Calculated properties

crystal & space group & system & method & defect formation enthalpy ΔH_f [eV] \\
\hline
Pt3NiCu4 & Amm2 & neutral Pt-on-Cu antisite (next to 7 Cu and 5 Pt), 32-atom cell, from the pure elements & r2SCAN meta-GGA & 0.2 \\